DFT results

LiLa$_2$CuO$_2$S$_2$ in P$\bar{4}$m2, tetragonal, -0.8% equibiaxial strain in (100)
functional: DFT (r2SCAN)
static dielectric constant κ: 18